First-principles data

ScTiVIr₂ (I4̄m2) by MACE-MPA-0 (machine-learned potential) (remark: doubtful: it relaxed to a cell whose proportions differ from the given one's by over 8%) → K0 145 GPa
AgAlSiTe₃Se (P1) by r2SCAN → K0 33 GPa
FeRhCo₂ (I4̄m2) by PET-OMat-S (machine-learned potential) → K0 138 GPa
Al4InGaP4As2 (Cm) by MACE-MPA-0 (machine-learned potential) → K0 85 GPa
Cd5HgS5Se (Pm) by PET-OMAD-S (machine-learned potential) → K0 58 GPa
InSiS₃ (P3̄1m) by HSE06+D3 → K0 29 GPa
FeIn₂S₄ (I4̄2m) by PBEsol → K0 32 GPa
ordered Hf₀.₅Zr₂.₅AuN (I4/mmm) by PET-OMat-S (machine-learned potential) → K0 161 GPa
BeZnSe₂ (Pmc2₁) by r2SCAN → K0 73 GPa
MgYPd2 (P4/mmm) by PBEsol → K0 100 GPa
Y₃Sc₂AlIn₂N₈ (P2/m) by PBEsol → K0 177 GPa
MgCdZnO3 (C2/m) by PBEsol → K0 157 GPa
CuAl2AsSe2 (F222) by PET-OMat-S (machine-learned potential) → K0 65 GPa
Y₅RuCu₄ (P4/mmm) by PET-OMAD-S (machine-learned potential) → K0 78 GPa
Ti₂WCu (P4/mmm) by EAM (force field) (remark: doubtful: it relaxed to a cell whose proportions differ from the given one's by over 8%) → K0 159 GPa
SrCaSb (I4/mmm) by PBEsol → K0 34 GPa
IrRhPt₄Al₈ (P2/m) by PET-OMat-S (machine-learned potential) → K0 163 GPa
ScZrRuFe (F4̄3m) by MACE-MPA-0 (machine-learned potential) → K0 153 GPa
Ti3Co2Au3 (P-62m) by EAM (force field) → K0 129 GPa
Sc₃Ru₂Ga (P4/mmm) by PET-MAD-S 1.6 (machine-learned potential) → K0 113 GPa
Ti2NbGe6 (C222) by PBEsol → K0 139 GPa
IrCo₇Ni₂ (C2/m) by PBEsol → K0 246 GPa
Ba₂RuO₂Se₂ (C2/m) by MACE-MPA-0 (machine-learned potential) → K0 46 GPa
LaRhGa₄Si₂ (P4/mmm) by PET-OMat-S (machine-learned potential) → K0 86 GPa
Nb3MoAl2C2 (P3m1) by PET-OMat-S (machine-learned potential) → K0 166 GPa
Ca2AgGaN (P21/m) by MACE-MPA-0 (machine-learned potential) → K0 42 GPa
chalcopyrite ZnGeAs₂ by PBEsol → K0 68 GPa
ordered Al₀.₂₅In₀.₇₅S (Pm) by PBEsol → K0 32 GPa
Pd₄Cu₃InSn (Cm) by HSE06 → K0 139 GPa
Co₃Pt (I4/mmm) by MEAM (force field) → K0 212 GPa
Ga₃BP₄ (Amm2) by r2SCAN → K0 91 GPa
FeCo₃Pd₃ (Imm2) by PBEsol → K0 210 GPa